Computed values

We ran DFT-LDA on the TiWCN(11$\bar{2}$0) surface (P3m1) (film thickness 7.2 Å) and found that its electronic density of states near the Fermi level (within about 0.2 eV) is 0.562 states/eV per atom.
We ran DFT (PBE) on K2NaAlAs2 (Ibam) and found that its a-axis length is 6.808 Å, its b is 15.11 Å, its lattice parameter c is 6.522 Å, its theoretical density is 2.753 g/cm³, its mean nearest-neighbor separation is 2.891 Å and its smallest interatomic separation is 2.558 Å. Experiment gives it a density of 2.85 g/cm³ (orthorhombic, X-ray density).
When the (11-20) surface of PbZnS2 (R3m) (5.8 Å film) is calculated with HSE06@PBE, the computed smallest valence-to-conduction band gap at the same k-point is 2.780 eV.
When PtPdTe2Se2 (Pm) is calculated with r2SCAN+rVV10, the electronic density of states near the Fermi level (within about 0.2 eV) is 0.399 states/eV per atom.